DFT results

the gas-phase electron-impact dissociative ionization e + HfF₄(C₂H₄) → HfF₄⁺ + C₂H₄ + 2e was studied in r2SCAN-D4//ωB97X-D3(BJ) (remark: not checked against measurements), where its thermochemical threshold energy at 0 K equals 14.08 eV. Within r2SCAN-D4//ωB97X-D3(BJ), the gas-phase dissociative ionization e⁻ + Nb(NtBu)Cl2 → Nb(NtBu)Cl + Cl⁺ + 2 e⁻ (remark: not checked against measurements) is found to have a thermochemical threshold energy at 0 K of 18.01 eV.